DFT results

HSE06 (partly with r²SCAN force constants) + T-matrix and Boltzmann transport predicts that an interstitial Ni atom in bixbyite In2O3 (charge +4, no free-carrier scattering) (remark: the same calculation in r2SCAN missed its lab check on dopants that give free carriers; the defect's scattering is probably a little low) has a number density of defects degrading the 300 K lattice thermal conductivity by 10% of 1.1e+19 cm^-3 and a number density of defects degrading the 300 K lattice thermal conductivity by 50% of 1.9e+20 cm^-3.

r²SCAN + T-matrix and Boltzmann transport predicts that Li on C's site in 3C-SiC (space group F-43m) (charge +1, 2 unpaired electrons, Li relaxed off the site, like an interstitial beside a vacancy, no free-carrier scattering) (remark: this method missed its lab check on dopants that give free carriers; the defect's scattering is probably a little low; leaves out scattering by the defect's spin or reorientation; may not be converged in the phonon mesh; rough, as a distortion around the defect is nearly unstable) has a number density of defects degrading the 300 K lattice thermal conductivity by 10% of 1e+18 cm^-3 and a number density of defects degrading the 300 K lattice thermal conductivity by 50% of 1.6e+19 cm^-3.